compound & case & theory & remark & electron affinity [eV] \\
\hline
ZrSSe & sheet & PW91 & doubtful & 5.26 \\